DFT results

Ba4Ir2O9 (P-3m1) by r²SCAN (remark: may be too low, without LO-TO splitting) → phonon cutoff frequency 755 cm^-1
Ag2HgSiSe3S (Cm) by r2SCAN+rVV10 → E_f -0.3 eV/atom
pyrochlore Cd2Sb2O7 by r²SCAN → E_f -1.5 eV/atom
ordered CuGaTe1.5Se0.5 (C2) by r²SCAN → Fröhlich polaron binding energy Ep (hole) 5 meV, Fröhlich polaron binding energy Ep (electron) 2 meV
NbNiP (Pnma) by r²SCAN (remark: without LO-TO splitting) → highest-frequency Γ mode without LO–TO splitting 408 cm^-1
ordered InSe0.5S0.5 (R3m) by HSE06 + spin-orbit coupling → intrinsic electron or hole concentration at 300 K 1.4e+15 per cm³, intrinsic electron or hole concentration at 600 K 5e+17 per cm³, intrinsic electron or hole concentration at 900 K 5e+18 per cm³
TbPdGa (Pnma) by r²SCAN → energy below which phonons contribute half of the electrical resistivity at 77 K 8.9 meV
ordered Sn0.25Ge0.25Si0.5 (I-42d), 600 K by r²SCAN → median free path of the heat carriers 270 nm, median group velocity of heat-carrying phonons 2.8 km/s, median relaxation time τ of the heat carriers 97 ps